Simulation summary

PtAs (P-3m1); HSE; DOS within ~0.4 eV of EF: 0.340 states/eV per atom
Ag5 Zr1 (C2/m), Au_{Ag} defect (next to 12 Ag), on 1 of 30 sublattice sites; r2SCAN+SOC; DOS within ~0.4 eV of EF: 0.426 states/eV per atom
Al (I4/mmm); r²SCAN; DOS within ~0.4 eV of EF: 0.373 states/eV per atom
Zr3Nb2N5 (C2/m); GGA-PBEsol; DOS within ~0.4 eV of EF: 0.343 states/eV per atom
Ag1 Al1 (C2/m), neutral Al_{Ag} defect (next to 8 Ag and 4 Al), 24-atom supercell; HSEsol; DOS within ~0.4 eV of EF: 0.233 states/eV per atom
Cu2HgSnS2Te2 (Fmm2); AM05; DOS within ~0.4 eV of EF: 0.152 states/eV per atom
Cu3 O4 Sr1 (P4/mmm), neutral V_{Sr} defect, 32-atom supercell; GGA-PBEsol; DOS within ~0.4 eV of EF: 0.409 states/eV per atom; total spin magnetic moment of the cell: 0.000 μB; maximum spin magnetic moment on a single atom: 0.000 μB; spin polarisation near the Fermi level: 0.84 %
ordered Ta₀.₅Nb₀.₅FeCoGa (P-4m2); GGA-PBEsol; DOS within ~0.4 eV of EF: 0.632 states/eV per atom; spin polarisation near the Fermi level: 49.95 %; maximum spin magnetic moment on a single atom: 0.566 μB; magnetocrystalline anisotropy energy (MAE, easy axis positive): 0.000 meV atom⁻¹; magnetocrystalline anisotropy constant K (K > 0 for an easy axis): -0.003 MJ/m³; orbital magnetic moment of the most magnetic element: 0.000 μB